DFT results

DFT (r2SCAN) run on Tl2Ag2HgZn3As4Se12 in C2 finished: shear modulus G = 14 GPa, Young's modulus = 37 GPa
rev-vdW-DF2 run on orthorhombic AsInS₃ in Cmc2₁ finished: magnetic moment per atom = 0.0 Bohr magnetons per atom
hybrid DFT (HSE06) run on rhombohedral AgBi₂Se₄Tl in R3̄m finished: calculated smallest direct gap = 0.82 eV
DFT (r2SCAN) run on orthorhombic Cu₅Te₄ in Pmm2 finished: shear modulus G = 11 GPa, Young's modulus = 28 GPa
hybrid DFT (HSE06) run on zinc-blende gallium arsenide in F4̄3m finished: calculated energy gap = 1.4 eV [lab value: band gap = 1.43 eV (bulk)]
DFT (r2SCAN) run on hexagonal BiRhZr in P6₃mc finished: V/N = 22 Å³ per atom
DFT (r2SCAN) run on chalcopyrite As₂BeSn(110) finished: ionization energy = 5.2 eV
DFT (r2SCAN) run on monoclinic C₃O₂Zr₈ in C2/m finished: shear modulus G = 95 GPa, Young's modulus = 239 GPa
DFT (r2SCAN) run on tetragonal B₂C₂Ca(001) in I4/mcm (remark: may be polar) finished: surface formation energy = 1.9 J m-2
DFT (r2SCAN) run on trigonal NiPb₂Pt(101̄0) in P3̄m1, NM calculation finished: electron work function = 4.1 eV
DFT (r2SCAN) run on orthorhombic PdRh₂Si(001) in Pnma finished: surface formation energy = 2.1 J m-2
DFT (r2SCAN) run on hexagonal N₂Sc₃Si(101̄0) in P6₃/mmc finished: surface formation energy = 1.4 J m-2